{"compound": "O at the Σ5 (001) twist GB in fcc Al", "system": "ground-state solute position, one solute per 0.80 nm² of boundary", "method": "r2SCAN meta-GGA", "shortest O-Al distance from the solute [Å]": 1.88, "Voronoi volume of the O solute [Å³]": 10.6}